At the DFT-PBEsol level, MoTe2 (P-6m2) shows a hole effective mass (harmonic mean over directions) of 0.888 mₑ.